{"compound": "tantalum vanadium germanide (TaVGe)", "space_group": "Pnma", "system": "(010)-oriented surface, film 5.1 angstroms in thickness", "method": "r2SCAN+D3(BJ)-ATM", "density of electronic states g(E) within roughly 0.2 eV on either side of the Fermi level [states/eV per atom]": 0.621, "spin polarization near E_F [%]": 31.96, "largest atomic spin magnetic moment [μ_B]": 1.943}
{"compound": "Hf-Ti-Os-Ru compound Hf₈Ti₄OsRu₃", "space_group": "I4/mmm", "method": "DFT-r2SCAN", "density ρ [g/cm^3]": 11.98, "average nearest-neighbour interatomic distance [angstrom]": 2.834, "a-axis length [angstrom]": 6.433, "unit cell dimension c [angstrom]": 14.15, "Ru–neighbour distance averaged over the 8 closest atoms [angstrom]": 2.787, "Os–neighbour distance averaged over the 8 closest atoms [angstrom]": 2.789}
{"compound": "TiW2NbO8", "space_group": "Cmm2", "system": "(010) surface, 10.3 Å film", "method": "DFT-r2SCAN", "average nearest-neighbour interatomic distance [angstrom]": 1.924, "slab thickness between the outermost nuclei [angstrom]": 9.607, "minimum distance between any two atoms [angstrom]": 1.825}
{"compound": "Nb-Ru-Al compound Nb₂RuAl₃", "space_group": "P6₃/mmc", "system": "(101̄0)-oriented surface, film 4.5 angstroms in thickness", "method": "DFT-HSE06", "density of electronic states g(E) within roughly 0.2 eV on either side of the Fermi level [states/eV per atom]": 0.290}
{"compound": "Mg₂HgZnSe₃S", "space_group": "Cm", "method": "PET-OMat-S (machine-learned potential)", "formation enthalpy [eV per atom]": -0.86}
{"compound": "Ca-Mg-Sn compound CaMgSn₆", "space_group": "P4/mmm", "method": "DFT-r2SCAN", "density of electronic states g(E) within roughly 0.4 eV on either side of the Fermi level [states/eV per atom]": 0.426}
{"compound": "In5Al2SiSb6", "space_group": "P1", "system": "far pair", "method": "DFT-HSE06", "remark": "doubtful: it includes the strain energy of another functional's geometry", "defect pairing energy (negative when pairing is favourable) [eV]": 0.124}
{"compound": "Tl₂VClF₅", "space_group": "I4mm", "method": "DFT-PBEsol", "atomic volume [Å^3/atom]": 18.5}
{"compound": "In4PSb3", "space_group": "R3m", "system": "(11-20) surface, 9.0 Å film", "method": "DFT-HSE06", "remark": "doubtful: it includes the strain energy of another functional's geometry", "surface energy [J/m²]": 0.39}
{"compound": "tantalum palladium telluride (Ta₂Pd₉Te)", "space_group": "P4/mmm", "system": "substitutional vanadium impurity at the Ta site, site fraction 1/4", "method": "DFT-PBEsol", "density of electronic states g(E) within roughly 0.4 eV on either side of the Fermi level [states/eV per atom]": 0.528, "spin polarization near E_F [%]": 25.78, "total spin magnetic moment of the cell [μ_B]": 1.542, "largest atomic spin magnetic moment [μ_B]": 1.452}
{"compound": "Co3Cu4", "space_group": "R3m", "system": "(11-20) surface, 3.7 Å film", "method": "DFT-PBEsol", "net spin moment [μB per atom]": 0.79}
{"compound": "Ru3RhAl4", "space_group": "P4/mmm", "system": "(110) surface, 10.5 Å film", "method": "DFT-HSE06", "theoretical E_gap [eV]": 0.00}
{"compound": "zinc tantalum niobium nitride (ZnTaNbN₄)", "space_group": "Imma", "method": "DFT-PBEsol", "remark": "doubtful: the cell and its end members may not have kept one structure", "mixing enthalpy with respect to Fd3̄m ZnTa₂N₄ and Fd3̄m ZnNb₂N₄ [meV atom⁻¹]": 0.840}
{"compound": "MoReS4", "space_group": "Cm", "system": "sheet, 1 layer", "method": "PET-OMAD-S (machine-learned potential)", "remark": "doubtful: it includes the strain energy of another functional's geometry", "formation enthalpy [eV per atom]": -0.69}
{"compound": "La2ZnTiO6", "space_group": "P21/c", "system": "(010) surface, 5.6 Å film", "method": "r2SCAN+rVV10", "ionization potential (IP) [eV]": 5.49}
{"compound": "Pt-Pd-Al compound Pt₂PdAl", "space_group": "Fmmm", "system": "neutral Pd-on-Pt antisite defect (12-fold site), calculated in a cell of 32 atoms", "method": "optB88-vdW", "density of electronic states g(E) within roughly 0.4 eV on either side of the Fermi level [states/eV per atom]": 0.559}